Calculated properties

crystal  symmetry  theory  Re εr at 633 nm wavelength  imaginary part of the dielectric function at 633 nm
Pt3GaB  R32  r²SCAN  -4.6  23